With RPBE, we obtain for Mg diffusion along the Σ5 (310)[001] symmetric tilt grain boundary in fcc Cu (remark: the same calculation in r2SCAN missed its lab check; may depend on the cell's width) a migration barrier of the Mg interstitial or interstitialcy (along [001]) of 1.22 eV. Calculations on Mg grain-boundary diffusion in the (10-12)[1-210] symmetric tilt GB of HCP Ru with RPBE (remark: the same calculation in r2SCAN missed its lab check; may depend on the cell's width) yield a migration barrier of the Mg interstitial or interstitialcy (along [10-1-1]) of 2.89 eV.